compound & symmetry & system & method & remark & result & observed \\
\hline
Mg$_{2}$Zn$_{2}$S$_{3}$Se & P3m1, trigonal & +2% uniaxial strain along [11-20] & DFT-PBEsol & - & static ε$_{r}$ 8 & - \\
NbOClBr2 & C2 & -2.4% uniaxial strain along [100] & r2SCAN+D3(BJ) & - & strain energy per atom 1.118 meV per atom; tension-positive uniaxial stress -0.617 GPa & - \\
GaAl$_{4}$AsSb$_{4}$ & R3m, rhombohedral & - & DFT (r2SCAN) & - & compression modulus 57 GPa & - \\
BaSrIrNiO$_{6}$ & F$\bar{4}$3m, cubic & - & TPSS & doubtful: it includes the strain energy of another functional's geometry & energy of mixing ΔE$_{mix}$ (reference states: Ba$_{2}$IrNiO$_{6}$ and Sr$_{2}$IrNiO$_{6}$, both in space group Fm$\bar{3}$m) 4.370 meV per atom & - \\
TiAu$_{5}$ & Cmmm, orthorhombic & at 10 GPa & DFT (r2SCAN) & - & lattice constant a 4.116 Å; b 12.20 Å; c-axis lattice parameter 3.906 Å; volumetric mass density 17.48 g cm⁻³; average nearest-neighbour interatomic distance 2.784 Å; minimum first-shell coordination distance d$_{min}$ of Ti 2.781 Å & - \\
WMo$_{2}$Al & Ama2, orthorhombic & - & DFT (r2SCAN) & - & ΔE$_{f}$ -0.2 eV atom⁻¹ & - \\
CdZn$_{5}$Te$_{6}$ & P3m1, trigonal & - & DFT-PBEsol & - & calculated energy gap 0.9 eV & - \\
chalcopyrite MgSiP2 & I-42d & -1% uniaxial strain along [110] & DFT-PBEsol & - & strain energy per atom 0.463 meV per atom; tension-positive uniaxial stress -0.720 GPa & - \\
B3 BeTe & - & +0.75% shear strain between [110] and [001] & hybrid DFT (HSE06) & - & calculated minimum direct energy gap 4.412 eV; strain energy per atom 0.189 meV per atom; shear stress component 0.402 GPa & unstrained BeTe (F-43m): smallest direct gap = 4.1 eV (298 K) \\
Rh$_{2}$PtGa & P4/mmm, tetragonal & - & DFT (r2SCAN) & - & average volume per atom 14 Å³/atom & - \\
Cd$_{5}$S$_{4}$Te & P3m1, trigonal & - & DFT (LDA) & doubtful: it includes the strain energy of another functional's geometry & ΔE$_{f}$ -0.6 eV atom⁻¹ & - \\
VMnSe$_{2}$ & P$\bar{4}$m2, tetragonal & - & rVV10 & - & ΔE$_{f}$ -0.5 eV atom⁻¹ & - \\
La$_{6}$MnZnN$_{2}$ & I4/mmm, tetragonal & - & hybrid DFT (HSE06) & doubtful & average volume per atom 26 Å³/atom & - \\
Li$_{2}$Nb$_{2}$Se$_{3}$Te & P3m1, trigonal & - & DFT-PBEsol & - & second-order elastic constant C$_{13}$ 36.21 GPa; second-order elastic constant C$_{33}$ 99.48 GPa; second-order elastic constant C$_{44}$ 41.36 GPa; VRH Poisson's ratio 0.221; aggregate compressional wave velocity V$_{P}$ 4.543 km s⁻¹; polycrystalline transverse sound velocity 2.719 km s⁻¹ & - \\
Sc3InY2N6 & P3m1 & - & PET-OMAD-S (machine-learned potential) & - & frequency of the lowest Γ-point optical mode (negative values denote imaginary frequencies) 80.23 1/cm; isotropic average of the lattice thermal conductivity tensor at room temperature 9.111 W/mK; phonon thermal conductivity κ$_{ph}$ in the plane normal to c at room temperature 10.03 W/mK; c-axis phonon thermal conductivity κ$_{ph}$ at room temperature 7.265 W/mK; κ$_{l}$,avg (300 K, no isotope scattering) 9.115 W/mK & - \\
Bi$_{2}$As$_{2}$STe$_{5}$ & R3m, rhombohedral & - & HISS & - & calculated minimum direct energy gap 0.843 eV & - \\
PdCuSbO & P4/nmm, tetragonal & - & DFT-PBEsol & - & compression modulus 89 GPa & - \\
In$_{2}$CdF$_{4}$ & I4/mmm, tetragonal & +3.6% biaxial strain in the (001) plane & GLLB-SC & - & calculated minimum direct energy gap 2.064 eV & - \\
CoNiB$_{2}$ & Pmn2$_{1}$, orthorhombic & - & DFT-PBEsol & - & frequency of the lowest Γ-point optical mode (negative values denote imaginary frequencies) 191.1 1/cm; electron-phonon coupling strength λ 0.261; electronic mean free path at room temperature 6.931 nm & - \\
KMg$_{4}$As$_{3}$ & P4/mmm, tetragonal & - & DFT (r2SCAN) & - & average volume per atom 25 Å³/atom & - \\
Zr$_{3}$O$_{2}$S & P6$_{3}$/mmc, hexagonal & - & DFT (r2SCAN) & - & calculated energy gap 0.0 eV & - \\
BeHgGe2As4 & I-42m & - & PET-OMat-S (machine-learned potential) & - & compression modulus 60 GPa & - \\
CaC2N2Se2 & C2/c & - & PET-OMat-S (machine-learned potential) & - & average volume per atom 20 Å³/atom & - \\
In$_{2}$Al$_{2}$PSbAs$_{2}$ & Pm, monoclinic & - & MACE-MPA-0 (machine-learned potential) & - & arithmetic mean of the Voigt and Reuss shear moduli 26.47 GPa; VRH Young's modulus 69.38 GPa; maximum phonon frequency at Γ (simulation cell) 380.3 1/cm; energy of mixing ΔE$_{mix}$ (reference states: In$_{2}$Al$_{2}$PAs$_{3}$ and In$_{2}$Al$_{2}$PSb$_{3}$, both in space group Pmm2) 14.03 meV per atom; VRH Poisson's ratio 0.310; theoretical Vickers hardness (H$_{v}$, empirical model) 3.997 GPa & - \\